At the r2SCAN+rVV10 level, a (100)-oriented surface of orthorhombic lithium metasilicate (Li2SiO3) (Cmc21) shows a surface energy of 0.81 J m-2. According to PBEsol, rhombohedral tetratin triphosphide (Sn4P3) (R-3m) has a heat of formation of -0.07 eV atom⁻¹. At the r2SCAN level, a (110)-oriented surface of cubic perovskite barium bismuthate shows a work function φ of 4.57 eV. At the r2SCAN+rVV10 level, a (20-25)-oriented surface of Mg2Ni3Si Laves phase (non-spin-polarized) shows a surface energy of 2.17 J m-2. In the lab, TaRu (P4/mmm) shows a density of 14.83 g/cm³ (L1_0). At the r2SCAN level, tetragonal TaRu shows a ρ of 14.89 g/cm3, an E_hull (compound itself excluded from the hull) of 76 meV per atom, a cohesive energy E_c of 7.48 eV atom⁻¹ and a DOS at E_F of 0.92 per eV per atom. According to r2SCAN+rVV10, SnGeTe2 (R3m) (no spin) has a volume per atom of 29.5 Å³/atom. According to HSEsol, orthorhombic Mg7HgCd24Te32 (Fmm2) has a ρ of 5.49 g/cm3 and an E_hull (compound itself excluded from the hull) of 2 meV per atom. At the HSE06 level, rhombohedral Y6MoO12 (R-3) shows a net magnetization of 0.00 μ_B/atom. At the r2SCAN+rVV10 level, triclinic Tl2SiSe3 (P-1) shows an elongation of the equilibrium crystal habit of 1.3, an equilibrium crystal shape (ECS) flatness of 1.59, a surface area fraction of the dominant form on the equilibrium crystal shape of 25 %, a weighted surface energy γ̄ (Wulff shape) of 0.24 J m-2, a 5 nm particle formation energy of -0.486 eV atom⁻¹ and a sphericity of the Wulff shape of 0.823. At the r2SCAN level, Ta2BeSi (P21/m) shows a ρ of 11.90 g/cm3, an E_hull (compound itself excluded from the hull) of -62 meV per atom, a cohesive energy E_c of 6.70 eV atom⁻¹ and a DOS at E_F of 0.20 per eV per atom. According to r2SCAN+U, CuMnVO4 (Cmcm) has a heat of formation of -1.94 eV atom⁻¹. According to r2SCAN, β-zirconium diantimonide has a G of 56 GPa and a Young's modulus of 138 GPa.